Gd6Ga2CO (Fm-3m) by HSE06 (remark: doubtful: the cell and its end members may not have kept one structure) -> enthalpy of mixing ΔH_mix from the Pm3̄m end members Gd₃GaO and Gd₃GaC -65.20 meV atom⁻¹